* Zn-doped polar orthorhombic Hf0.5Zr0.5O2 (Pca2₁) with Zn on 3.12% of cation sites and charge-compensating vacancies on 1.56% of O sites, clamped to the polar phase's (111) plane at 0% biaxial strain, in its own lowest orientation, one quasi-random Zr16Hf15ZnO63 cell: DFT-r2SCAN (remark: not checked against measurements) pseudocubic lattice parameter, shortest axis 5.054 Å, intermediate-length cell edge in the pseudocubic setting 5.088 Å, longest pseudocubic lattice constant 5.265 Å
* monoclinic (P21/c) ZrO2 with Tb on 18.8% of the cation sites and compensating vacancies on 4.69% of the O sites, stress-free, one quasi-random Zr26Tb6O61 cell: DFT-HSE06 (remark: not checked against measurements) pseudocubic lattice parameter, shortest axis 5.224 Å, intermediate-length cell edge in the pseudocubic setting 5.237 Å, longest pseudocubic lattice constant 5.362 Å